First-principles data

Calculations on the Vac_Ti⁰ defect (site 2 of 3) in ordered Zr0.25Ti0.75Si in #6 (32-atom supercell, referenced to the pure elements) with SevenNet-0 (machine-learned potential) yield a formation enthalpy of 2.7 eV.
With DFT-PBE, we obtain for the Vac_I⁰ defect (next to 3 Sn) in SnPbBr2I2 in #160 (24-atom supercell, referenced to the pure elements) (remark: doubtful: it includes the strain energy of another functional's geometry) a formation enthalpy of 2.1 eV.
With SevenNet-0+D3(BJ) (machine-learned potential), we obtain for a neutral Sb-on-As antisite in Al2SbAs in P-4m2 (32-atom cell, from the pure elements) a formation enthalpy of 0.7 eV.
Calculations on the Hg_Ge⁰ defect in HgV6Ge in #200 (32-atom supercell, referenced to the pure elements) with PET-OMat-S (machine-learned potential) yield a formation enthalpy of 2.1 eV.
Calculations on the Vac_Ru⁰ defect in hcp Ru in #194 (36-atom supercell, referenced to the pure elements) with DFT-PBE yield a formation enthalpy of 2.8 eV.
With DFT-PBE, we obtain for the Al_Sb⁰ defect in AlInNSb in #156 (36-atom supercell, referenced to the pure elements) (remark: doubtful: it includes the strain energy of another functional's geometry) a formation enthalpy of 0.6 eV.
Calculations on the Vac_In⁰ defect (next to 1 As and 3 P) in ordered InP0.5As0.5 in #160 (28-atom supercell, referenced to the pure elements) with SevenNet-0 (machine-learned potential) yield a formation enthalpy of 2.1 eV.
With DFT (LDA), we obtain for a neutral Ba interstitial in BaPbZr2O6 in Amm2 (30-atom cell, from the pure elements) (remark: doubtful: it includes the strain energy of another functional's geometry) a formation enthalpy of 0.6 eV.